Calculated properties

zinc-blende ZnS [F-43m], Hf on Zn's site by DD-RSH-CAM → shortest Hf–S bond length, q = +2 2.39 Å, distance of the Hf atom from the lattice site, charge +2 0.06 Å, shortest Hf–S bond length, q = +1 2.44 Å, distance of the Hf atom from the lattice site, charge +1 0.03 Å, shortest Hf–S bond length, q = 0 2.45 Å, distance of the Hf atom from the lattice site, charge 0 0.03 Å